Calculated properties

We ran DD-PBE0 on HSE06 geometries on a pair made of As at the N position and Fe at the Ga position in wurtzite GaN (P6₃mc, no. 186) (charge -1, spin 2, about C1 symmetry, nucleus: As with 3 Ga at 2.26 Å and 1 Fe at 2.31 Å, part of the defect, 2.31 Å from the atom with the most spin) and found that its quadrupole coupling constant e²qQ/h of ⁷⁵As is -34.6 MHz and its Voronoi spin population of the atom is 0.060 electrons.
When interstitial Co in zinc-blende GaAs (F-43m) (charge +1, spin 1, about Td symmetry, nucleus: As with 4 Ga at 2.45 to 2.46 Å, 6.34 Å from the atom with the most spin, mean of 24 alike) is calculated with DD-PBE0 on HSE06 geometries, the quadrupole coupling constant e²qQ/h of ⁷⁵As is 3.50 MHz and the Voronoi spin population of the atom is 0.002 electrons.